Relaxed structures from a DFT study of these cases:
- tricarbonyl(trimethylenemethane)ruthenium adsorbed on a full inhibitor layer of (dimethylamino)trimethylsilane (bound by SiMe3(NMe2) → SiC3H9* + C2H6N*; 0.8 per nm²) on bare amorphous HfO2
- the reaction Ru(tmm)(CO)3 → Ru(tmm)(CO)2* + CO (Ru(tmm)(CO)3 = tricarbonyl(trimethylenemethane)ruthenium) at a full inhibitor layer of (dimethylamino)trimethylsilane (bound by SiMe3(NMe2) → SiC3H9* + C2H6N*; 0.8 per nm²) on bare amorphous HfO2
- the reaction [C2H6N]* + Ru(tmm)(CO)3 → [C2H6N]Ru(tmm)(CO)2* + CO (Ru(tmm)(CO)3 = tricarbonyl(trimethylenemethane)ruthenium) at a full inhibitor layer of (dimethylamino)trimethylsilane (bound by SiMe3(NMe2) → SiC3H9* + C2H6N*; 0.8 per nm²) on bare amorphous HfO2

They can include metastable forms and reference structures, such as a clean host or a free molecule. Learned potentials proposed many of the starting structures, and made any amorphous part.

A slab (C5H21Hf28NO59Si), relaxed in r2SCAN+rVV10 with the first 49 atoms held:
115
Lattice="11.0452 0 0 -0.3012 10.8186 0 0 0 27.5" pbc="T T F"
H 3.936 6.808 6
O 4.147 7.473 6.655
H 0.503 1.544 7.021
H 2.618 3.776 7.005
O 1.034 0.885 7.479
O 1.971 3.436 7.627
H 6.892 8.544 7.691
O 1.544 9.102 7.869
O 9.528 8.735 8.066
Hf 3.057 7.979 8.209
H 4.377 10.627 8.22
O 2.018 6.307 8.3
O 4.565 9.685 8.312
O 6.901 8.257 8.61
Hf -0.088 9.996 8.559
O 10.165 4.413 8.75
Hf 2.333 1.742 8.914
O 4.261 1.958 8.916
Hf 1.026 4.792 8.981
H 6.879 6.044 8.958
O 9.872 0.572 9.287
O 6.962 5.309 9.578
O 7.571 2.533 9.751
Hf 8.725 8.243 9.782
O 1.72 0.124 9.932
Hf 5.617 9.168 10.042
O 1.548 3.061 10.13
Hf 8.717 4.309 10.109
O 3.958 7.954 10.117
Hf 5.618 2.347 10.356
O 9.403 6.454 10.389
O 10.53 9.066 10.431
O 5.564 0.263 10.567
Hf 8.797 1.012 10.78
O 7.66 9.826 10.836
O 0.983 5.385 10.872
O 5.046 4.194 10.951
O 6.887 7.56 10.973
O 9.74 2.813 11.215
Hf 6.206 5.764 11.69
O 1.466 8.172 11.661
Hf 0.733 10.249 11.7
Hf -0.152 6.857 11.828
Hf 0.517 3.438 11.92
O 7.726 4.499 11.956
O 4.279 2.079 12.061
O 6.846 1.814 12.203
Hf 3.387 7.977 12.179
O 5.192 9.052 12.168
O 9.938 0.188 12.28
O 4.168 6.114 12.328
O 0.986 1.497 12.365
O 2.823 10.188 12.488
Hf 5.128 0.269 12.608
O 10.313 5.051 12.602
Hf 4.02 3.946 12.748
Hf 7.39 8.716 12.739
O 9.406 8.09 12.825
O 2.066 4.062 13.155
O 6.766 6.88 13.41
O 6.706 10.453 13.539
Hf 7.479 3.102 13.636
O 5.752 4.419 13.665
O 0.473 9.951 13.735
O 0.456 6.849 13.939
Hf 10.744 1.046 14.017
O -0.078 3.145 14.159
O 3.069 8.137 14.268
O 8.747 1.662 14.407
O 4.522 0.123 14.485
Hf 10.387 5.172 14.595
O 3.828 2.785 14.731
O 8.389 4.729 14.678
Hf 10.276 8.563 14.779
O 7.902 8.661 14.935
Hf 2.298 10.097 14.867
Hf 1.898 3.284 15.02
O 1.493 1.28 15.109
O 6.344 2.55 15.246
Hf 7.582 6.552 15.195
Hf 7.644 10.756 15.249
O 3.435 5.212 15.296
O 9.667 10.444 15.425
Hf 2.1 6.81 15.533
Hf 5.14 4.232 15.715
O 9.565 6.795 15.668
O 0.929 4.932 15.835
O 0.991 8.621 15.813
Hf 4.896 1.078 16.168
O 6.258 5.749 16.349
O 6.571 0.13 16.619
O 3.035 10.795 16.625
O 4.651 2.924 17.319
N 2.641 7.184 17.477
H 3.821 5.449 17.672
H 1.54 8.937 17.887
H 1.822 2.24 18.073
H 1.951 4.016 18.242
C 3.55 6.346 18.228
C 2.198 8.235 18.385
H 4.482 6.873 18.481
C 2.208 3.056 18.7
H 3.061 8.792 18.774
Si 4.047 2.796 18.882
H 3.775 0.315 18.963
H 3.093 6.014 19.173
H 1.675 7.796 19.249
H 5.435 0.788 19.376
C 4.38 1.062 19.48
H 5.221 4.918 19.509
H 1.671 2.998 19.65
C 4.965 3.976 19.992
H 5.897 3.505 20.314
H 4.144 1.006 20.547
H 4.387 4.206 20.89

A slab (C12H27Hf28NO62RuSi), relaxed in r2SCAN+rVV10 with the first 49 atoms held:
132
Lattice="11.0452 0 0 -0.3012 10.8186 0 0 0 27.5" pbc="T T F"
H 3.936 6.808 6
O 4.147 7.473 6.655
H 0.503 1.544 7.021
H 2.618 3.776 7.005
O 1.034 0.885 7.479
O 1.971 3.436 7.627
H 6.892 8.544 7.691
O 1.544 9.102 7.869
O 9.528 8.735 8.066
Hf 3.057 7.979 8.209
H 4.377 10.627 8.22
O 2.018 6.307 8.3
O 4.565 9.685 8.312
O 6.901 8.257 8.61
Hf -0.088 9.996 8.559
O 10.165 4.413 8.75
Hf 2.333 1.742 8.914
O 4.261 1.958 8.916
Hf 1.026 4.792 8.981
H 6.879 6.044 8.958
O 9.872 0.572 9.287
O 6.962 5.309 9.578
O 7.571 2.533 9.751
Hf 8.725 8.243 9.782
O 1.72 0.124 9.932
Hf 5.617 9.168 10.042
O 1.548 3.061 10.13
Hf 8.717 4.309 10.109
O 3.958 7.954 10.117
Hf 5.618 2.347 10.356
O 9.403 6.454 10.389
O 10.53 9.066 10.431
O 5.564 0.263 10.567
Hf 8.797 1.012 10.78
O 7.66 9.826 10.836
O 0.983 5.385 10.872
O 5.046 4.194 10.951
O 6.887 7.56 10.973
O 9.74 2.813 11.215
Hf 6.206 5.764 11.69
O 1.466 8.172 11.661
Hf 0.733 10.249 11.7
Hf -0.152 6.857 11.828
Hf 0.517 3.438 11.92
O 7.726 4.499 11.956
O 4.279 2.079 12.061
O 6.846 1.814 12.203
Hf 3.387 7.977 12.179
O 5.192 9.052 12.168
O 9.948 0.172 12.252
O 4.168 6.112 12.317
O 0.993 1.493 12.356
O 2.82 10.175 12.491
Hf 5.153 0.271 12.613
O 10.318 5.058 12.614
Hf 4.028 3.956 12.748
Hf 7.397 8.723 12.756
O 9.42 8.083 12.857
O 2.073 4.042 13.145
O 6.766 6.885 13.415
Hf 7.463 3.101 13.65
O 6.703 10.45 13.571
O 5.747 4.412 13.682
O 0.467 9.919 13.725
Hf 10.712 1.029 13.98
O 0.496 6.817 13.965
O 10.947 3.121 14.132
O 3.077 8.124 14.28
O 8.73 1.652 14.369
O 4.478 0.169 14.467
Hf 10.375 5.13 14.602
O 8.376 4.716 14.667
O 3.819 2.807 14.77
Hf 10.275 8.571 14.826
Hf 2.282 10.109 14.841
Hf 1.878 3.218 14.98
O 7.909 8.664 14.961
O 1.462 1.245 15.084
O 3.508 5.328 15.242
Hf 7.588 6.551 15.197
O 6.348 2.554 15.285
Hf 7.645 10.77 15.305
O 9.678 10.454 15.357
Hf 2.05 6.786 15.467
O 9.573 6.762 15.613
Hf 5.122 4.26 15.748
O 0.994 4.89 15.767
O 1.048 8.622 15.825
Hf 4.852 1.094 16.167
O 6.28 5.747 16.372
O 3.288 0.012 16.614
O 6.448 0.023 16.576
H 3.918 8.229 17.318
C 8.637 1.312 17.388
O 4.616 2.935 17.35
O 9.914 4.5 17.639
O 9.708 8.799 17.597
H 4.187 5.839 17.692
N 2.319 6.851 17.687
H 2.733 4.797 17.853
H 2.402 8.964 17.873
C 10.471 8.038 18.044
C 3.048 8.1 17.985
C 10.595 5.33 18.086
C 3.177 5.753 18.126
O 8.698 1.847 18.374
H 4.61 0.15 18.877
H 2.231 1.849 18.912
Ru 0.403 6.752 18.94
Si 4.526 2.658 19.01
H 3.446 8.079 19.006
H 6.243 0.799 19.091
H 3.308 5.767 19.211
C 5.195 0.945 19.351
H 2.195 3.541 19.447
C 2.739 2.601 19.526
H 6.638 3.771 19.575
H 5.325 4.941 19.648
C 5.595 3.91 19.874
H 5.099 0.787 20.431
H 2.669 2.265 20.564
C 10.084 6.767 20.656
H 9.468 7.656 20.72
C 1.058 8.082 20.654
H 0.499 9.007 20.734
C 1.17 5.664 20.798
H 9.569 5.828 20.819
H 2.132 8.166 20.768
H 5.541 3.777 20.957
H 0.692 4.713 20.998
H 2.243 5.693 20.951
C 0.424 6.859 21.019

A slab (C11H27Hf28NO61RuSi), relaxed in r2SCAN+rVV10 with the first 49 atoms held:
130
Lattice="11.0452 0 0 -0.3012 10.8186 0 0 0 27.5" pbc="T T F"
H 3.936 6.808 6
O 4.147 7.473 6.655
H 0.503 1.544 7.021
H 2.618 3.776 7.005
O 1.034 0.885 7.479
O 1.971 3.436 7.627
H 6.892 8.544 7.691
O 1.544 9.102 7.869
O 9.528 8.735 8.066
Hf 3.057 7.979 8.209
H 4.377 10.627 8.22
O 2.018 6.307 8.3
O 4.565 9.685 8.312
O 6.901 8.257 8.61
Hf -0.088 9.996 8.559
O 10.165 4.413 8.75
Hf 2.333 1.742 8.914
O 4.261 1.958 8.916
Hf 1.026 4.792 8.981
H 6.879 6.044 8.958
O 9.872 0.572 9.287
O 6.962 5.309 9.578
O 7.571 2.533 9.751
Hf 8.725 8.243 9.782
O 1.72 0.124 9.932
Hf 5.617 9.168 10.042
O 1.548 3.061 10.13
Hf 8.717 4.309 10.109
O 3.958 7.954 10.117
Hf 5.618 2.347 10.356
O 9.403 6.454 10.389
O 10.53 9.066 10.431
O 5.564 0.263 10.567
Hf 8.797 1.012 10.78
O 7.66 9.826 10.836
O 0.983 5.385 10.872
O 5.046 4.194 10.951
O 6.887 7.56 10.973
O 9.74 2.813 11.215
Hf 6.206 5.764 11.69
O 1.466 8.172 11.661
Hf 0.733 10.249 11.7
Hf -0.152 6.857 11.828
Hf 0.517 3.438 11.92
O 7.726 4.499 11.956
O 4.279 2.079 12.061
O 6.846 1.814 12.203
Hf 3.387 7.977 12.179
O 5.192 9.052 12.168
O 9.936 0.175 12.265
O 4.163 6.114 12.309
O 0.985 1.489 12.352
O 2.818 10.189 12.505
Hf 5.142 0.269 12.61
O 10.319 5.058 12.608
Hf 4.025 3.96 12.749
Hf 7.414 8.708 12.741
O 9.427 8.08 12.866
O 2.068 4.038 13.147
O 6.771 6.879 13.409
O 6.713 10.437 13.538
Hf 7.462 3.105 13.649
O 5.749 4.425 13.668
O 0.462 9.923 13.736
Hf 10.713 1.033 13.989
O 0.504 6.823 13.967
O 10.951 3.121 14.134
O 3.095 8.128 14.273
O 8.721 1.653 14.398
O 4.525 0.158 14.485
Hf 10.389 5.136 14.594
O 8.39 4.707 14.67
O 3.819 2.804 14.77
Hf 10.291 8.582 14.869
Hf 2.299 10.132 14.851
Hf 1.882 3.227 14.989
O 7.915 8.651 14.953
O 1.475 1.246 15.078
O 3.496 5.315 15.193
Hf 7.598 6.543 15.188
O 6.331 2.589 15.269
Hf 7.642 10.74 15.253
O 9.671 10.475 15.386
Hf 2.074 6.794 15.452
O 9.582 6.744 15.612
Hf 5.119 4.27 15.739
O 0.982 4.895 15.789
O 1.087 8.638 15.825
Hf 4.895 1.117 16.177
O 6.277 5.76 16.359
O 3.322 0.035 16.617
O 6.558 0.13 16.595
H 4.232 7.994 17.186
O 4.622 2.95 17.346
O 9.763 8.706 17.439
H 4.211 5.664 17.648
N 2.47 6.866 17.642
H 2.835 8.955 17.735
H 2.652 4.774 17.797
C 3.365 8.018 17.871
C 10.561 8.028 17.962
C 3.195 5.676 18.077
O 10.279 4.426 18.199
C -0.14 5.364 18.46
H 4.677 0.186 18.878
H 3.78 7.988 18.887
H 6.313 0.851 19.04
H 2.239 2.013 18.974
Si 4.593 2.697 19.015
Ru 0.632 6.997 18.987
H 3.325 5.666 19.161
C 5.272 0.985 19.335
H 6.738 3.784 19.515
C 2.83 2.675 19.617
H 5.446 4.979 19.59
H 2.336 3.644 19.663
C 5.704 3.947 19.828
H 0.576 9.579 20.235
C 1.244 8.73 20.299
H 2.303 8.956 20.273
H 5.21 0.825 20.417
H 2.804 2.241 20.621
H 9.747 8.057 20.738
C 10.461 7.244 20.793
H 5.666 3.835 20.915
C 1.676 6.432 20.94
H 2.745 6.615 20.957
C 0.803 7.558 20.983
H 10.081 6.313 21.197
H 1.346 5.501 21.386
